Calculated properties

r2SCAN+rVV10 predicts that a Sn atom occupying a Rh lattice site in Rh3V (Pm-3m, #221) (on 1 of 24 sublattice sites) has a substitution energy of 0.12 eV.